1. F in place of O at the 180° domain wall on (21-30) in wurtzite ZnO, an IDB* with a kink every 2½ cells, whose step moves those kinks, charge +1, one defect per 89 Å² of wall: r2SCAN+rVV10 (remark: not checked against measurements; uncorrected for its images' field, which can attract the wall) barrier to the wall stepping through the defect in the more favourable direction 0.310 eV, E_b (wall step through the defect, harder direction) 0.311 eV, largest overall uphill energy for the domain wall to get past the defect, easier of the two directions 0.648 eV, overall activation energy for the domain wall to cross the defect, harder direction 0.694 eV